Calculated properties

formula  symmetry  observed  method  result
Fe-Co-Pd compound Fe2CoPd5  P4/mmm, No. 123  -  EAM (force field)  VRH shear modulus G 59.22 GPa; VRH Young's modulus 161.2 GPa; C11 288.7 GPa; C12 121.7 GPa; C13 172.5 GPa; C33 232.4 GPa
CuFeSeTe  R3m, No. 160  -  PET-OMat-S (machine-learned potential)  VRH shear modulus G 24.59 GPa; VRH Young's modulus 65.53 GPa; C11 92.38 GPa; C12 35.32 GPa; C13 59.22 GPa; C33 110.6 GPa
hafnium tungsten nitride (HfWN2)  P-6m2, No. 187  -  PET-OMAD-S (machine-learned potential)  VRH shear modulus G 133.2 GPa; VRH Young's modulus 346.7 GPa; C11 461.5 GPa; C12 204.8 GPa; C13 216.0 GPa; C33 423.4 GPa
Ir-Co-Ni compound IrCo2Ni  P3m1, No. 156  -  MACE-MPA-0 (machine-learned potential)  VRH shear modulus G 107.7 GPa; VRH Young's modulus 281.2 GPa; C11 431.4 GPa; C12 196.5 GPa; C13 131.2 GPa; C33 404.1 GPa
boron nitride (BN)  P-6m2, No. 187  BN (cubic (c-BN), F-43m): shear modulus 405 GPa; BN (hexagonal, P63/mmc): Young's modulus 84 GPa (ceramic)  DFT (LDA)  VRH shear modulus G 103.8 GPa; VRH Young's modulus 254.3 GPa
ordered Si0.5Sn0.5  Fm-3m, No. 225  -  CHGNet 0.3.0 (machine-learned potential)  VRH shear modulus G 26.43 GPa; VRH Young's modulus 62.21 GPa; ΔE relative to P3m1 236.0 meV atom⁻¹; ν (Hill average) 0.177; longitudinal wave speed cL in a polycrystal 3.650 km s⁻¹; transverse sound velocity vt of the polycrystalline aggregate 2.287 km s⁻¹
Ru2AsSi  Fm-3m, No. 225  -  DFT-PBE  VRH shear modulus G 94.59 GPa; VRH Young's modulus 248.7 GPa; C11 338.3 GPa; C12 165.8 GPa; C44 100.6 GPa; Drude ħω_p (rms average over x, y and z) 6.069 eV
ordered AlAs0.5Sb0.5  P3m1, No. 156  -  revPBE  VRH shear modulus G 32.15 GPa; VRH Young's modulus 80.41 GPa; C11 99.86 GPa; C12 34.08 GPa; C13 24.69 GPa
HfNF  F-43m, No. 216  -  PET-MAD-S 1.6 (machine-learned potential)  VRH shear modulus G 75.17 GPa; VRH Young's modulus 203.2 GPa; C11 468.9 GPa; C12 108.1 GPa; C44 37.93 GPa; ν (Hill average) 0.352
Cr-Fe-Bi compound Cr3Fe3Bi2  P-6m2, No. 187  -  MACE-MPA-0 (machine-learned potential)  VRH shear modulus G 19.19 GPa; VRH Young's modulus 49.34 GPa; C11 43.45 GPa; C12 26.35 GPa; C13 28.49 GPa; C33 127.4 GPa
Fe4Co3Ni  Pmm2  -  EAM (force field)  VRH shear modulus G 39.33 GPa; VRH Young's modulus 108.3 GPa
Co-Pd compound Co7Pd3  P3m1, No. 156  -  PET-OMat-S (machine-learned potential)  VRH shear modulus G 79.67 GPa; VRH Young's modulus 208.2 GPa; C11 301.3 GPa; C12 137.2 GPa; C13 106.8 GPa; C33 311.9 GPa